Simulation summary

DFT-LDA run on monoclinic Ga7Zn5La (C2) (remark: doubtful) finished: electronic density of states near the Fermi level (within about 0.4 eV) = 0.363 states/eV per atom
rev-vdW-DF2 run on trigonal TlPdLa (P31m), neutral lanthanum-on-palladium antisite (9-fold site), 27 atoms per supercell finished: electronic density of states near the Fermi level (within about 0.4 eV) = 0.673 states/eV per atom
HSE run on tetragonal AlFeSr2O6 (P4/mmm), neutral strontium monovacancy, 40 atoms per supercell finished: electronic density of states near the Fermi level (within about 0.4 eV) = 0.188 states/eV per atom, spin polarisation near the Fermi level = -70.92 %, largest atomic spin magnetic moment = 3.091 μB
HSE run on rhombohedral Ti4Zr2HfN7 (R3m), lead dopant on a titanium site (site 1 of 4), with 8.33% lead finished: electronic density of states near the Fermi level (within about 0.4 eV) = 0.224 states/eV per atom